1T-PtS₂ (monolayer, free-standing), defect: N adatom by HSE06 (remark: the same atoms are lower as another defect; the spin is unsure; such sites, shapes and spins missed their lab check) → total spin moment, charge state +1 0.0 μB
single H atom on free-standing graphene with a divacancy whose 4 edge carbons are substituted by N, where it lands by rev-vdW-DF2 on r²SCAN+rVV10 geometries → total magnetic moment μ_tot (spin contribution) 0.84 μB
interstitial O near the interface of amorphous Al2O3 on amorphous InGaZnO4, 0.5 Å into the amorphous InGaZnO4 from interface 2, bonded to 1 O + 1 Zn at charge +2, bonded to 1 Al + 2 In + 1 Zn at charge -2 by HSE06 (remark: one site in one model) → integrated spin density in charge state 0 0.00 μB, minimum bond length at the O atom (O–O bond), charge state 0 1.456 angstrom, IAO atomic charge of O for the defect in charge state 0 -0.43 e
near-interface Si vacancy in a pseudomorphic Si₀.₅Ge₀.₅/Si(001) heterostructure, 4.8 Å into the Si from interface 1, at a site bonded to 4 Si by HSE06 (remark: one site in one model) → integrated spin density in charge state -2 0.00 μB, shortest Si-Si distance across the vacancy in charge state -2 2.64 angstrom
one N atom on free-standing graphene with a 21.8° tilt boundary of pentagons and heptagons, at the transition state for passing through by HSE06-D3(BJ) on r²SCAN+rVV10 geometries (remark: bonds of the sheet break open) → total magnetic moment μ_tot (spin contribution) 1 μB
interstitial Ti defect in the near-interface region of model 2 of the SiO₂/Si(001) stack, 1.0 Å into the Si from interface 1, bonded to 3 O + 1 Si at charge +2, bonded to 3 O + 1 Si at charge -1 by HSE06 (remark: one site in one model) → integrated spin density in charge state +1 1 μB, d(Ti–O), shortest bond of the Ti atom, q = +1 1.747 angstrom, IAO atomic charge of Ti for the defect in charge state +1 1.23 e, Hirshfeld spin on the main spin-bearing atom, Ti, q = +1 0.95 μB
germanium vacancy close to the Ge(001)/Al₂O₃ interface, 0.6 Å into the Ge from interface 1, the upper (001) face of Ge against Al2O3, at a site bonded to 2 Ge + 2 O by HSE06 (remark: one site in one model; the defect moves or rebonds away from this site; its rebonding leaves an atom further out short of a bond) → integrated spin density in charge state -3 1 μB, minimum cross-vacancy O-Ge distance, q = -3 1.75 angstrom, Hirshfeld spin on the main spin-bearing atom, Ge, q = -3 0.25 μB
V_As near the interface of coherently strained In₀.₅Ga₀.₅As on InP(001), 6.6 Å into the In0.5Ga0.5As from interface 1, at a site bonded to 2 Ga + 2 In by HSE06 (remark: one site in one model) → integrated spin density in charge state -1 0.00 μB, minimum cross-vacancy Ga-In distance, q = -1 2.83 angstrom
Ga vacancy near the pseudomorphic Al₀.₅Ga₀.₅N/GaN(0001) interface, 1.0 Å into the GaN from interface 1, the Ga face, (0001), of GaN against Al0.5Ga0.5N, at a site bonded to 4 N by HSE06 (remark: one site in one model; a broken-symmetry spin state) → integrated spin density in charge state +1 0.00 μB, shortest N-N distance across the vacancy in charge state +1 3.58 angstrom, Hirshfeld spin on the main spin-bearing atom, N, q = +1 0.76 μB
regular Ge-Ge bond with an added O atom near the nitrided GeO₂/Ge(001) interface, 1.1 Å into the Ge from interface 2 by HSE06 (remark: one site in one model; its rebonding leaves an atom further out short of a bond) → integrated spin density in charge state +2 0.00 μB, d(O–Ge), shortest bond of the O atom, q = +2 1.754 angstrom, IAO atomic charge of O for the defect in charge state +2 -0.83 e
C_i point defect near the interface of a-HfO₂ on a-InGaZn₄O₇, 0.4 Å into the amorphous HfO2 from interface 2, bonded to 3 O at charge +4, bonded to 2 O + 1 Zn at charge +2 by HSE06 (remark: one site in one model; its depth differs with its charge) → integrated spin density in charge state +4 0.00 μB, d(C–O), shortest bond of the C atom, q = +4 1.232 angstrom, IAO atomic charge of C for the defect in charge state +4 0.75 e
V_Ge near the SiO₂/Si₀.₂₅Ge₀.₇₅(001) interface (Si₀.₂₅Ge₀.₇₅ strain-relaxed), 6.1 Å into the Si0.25Ge0.75 from interface 2, at a site bonded to 3 Ge + 1 Si by HSE06 (remark: one site in one model) → integrated spin density in charge state 0 0.00 μB, minimum cross-vacancy Si-Ge distance, q = 0 3.04 angstrom